Computed values

| Formula | Symmetry | Theory | Result |
|---|---|---|---|
| PtNiFeTi | Pmmm | r2SCAN meta-GGA | site-resolved magnetic moment (Ti) -0.72 μB; site-resolved magnetic moment (Fe) 2.60 μB; site-resolved magnetic moment (Ni) 0.29 μB; site-resolved magnetic moment (Pt) 0.11 μB |
| Tl2Cu(SO4)2·6H2O | P21/c | r2SCAN meta-GGA | site-resolved magnetic moment (Cu) 0.75 μB |
| Ca2MnNpO6 | R-3 | r²SCAN+U | site-resolved magnetic moment (Mn) 4.05 μB; site-resolved magnetic moment (Np) 1.40 μB; site-resolved magnetic moment (O) -0.05 μB |
| In₄Sc₄La₅ | I4/m | r2SCAN meta-GGA | site-resolved magnetic moment (Sc) 0.50 μB; site-resolved magnetic moment (In) -0.05 μB |
| Sr₄GeBi | C2/c | r2SCAN meta-GGA | site-resolved magnetic moment (Bi) 0.03 μB |
| CuLa₃Si₂ | Pnma | r2SCAN meta-GGA | site-resolved magnetic moment (Cu) 0.04 μB |
| C₄H₁₀CuN₁₂ | P2₁/c | r²SCAN+rVV10 | site-resolved magnetic moment (Cu) 0.64 μB |
| C₁₈H₈Cl₂CuI₂N₂O₂ | P2₁/c | r²SCAN+rVV10 | site-resolved magnetic moment (N) 0.05 μB; site-resolved magnetic moment (Cu) 0.65 μB; site-resolved magnetic moment (O) 0.07 μB |